First-principles data

compound	case	functional	remark	O 1s binding energy shift in the initial-state approximation, relative to the O mean in the pristine film [eV]	ΔEB(O 1s, initial state) with respect to the same site in the defect-free cell [eV]
low-density amorphous structure of InGaZnO4 at 5.53 grams per cubic centimetre	O atom (bonded to 1 In, 1 Ga and 1 Zn; 3.03 Å from the defect) at an O vacancy (charge 0; the missing O was bonded to 1 In, 1 Ga and 1 Zn; nearest metals Zn at 1.4 Å, Ga at 1.7 Å, In at 1.9 Å, Zn at 2.8 Å and Zn at 3.4 Å)	DFT-r2SCAN	not checked against measurements; a learned potential made the glass; with the core hole its sign may differ	-0.41	0.08